At the r²SCAN level, the gallium dopant replacing silicon at site 2 of atomic plane 5 (coordinated by 4 Si) at the interface between silicon and amorphous Ti0.50Si0.50, sample 1 shows a volume added by the dopant of -0.0319 Å³, an energy left once the dopant is taken out of 0.00036 eV and a volume change left once the dopant is taken out, in size of 0.074 Å³.